Computed values

Compound  Symmetry  System  Functional  Remark  Surface energy [J m-2]
tetragonal ordered Ti2Ge0.5Si0.5  P4/mcc  (101) surface plane, 3.9 Å slab  hybrid DFT (HSE06)  doubtful: it includes the strain energy of another functional's geometry  2.14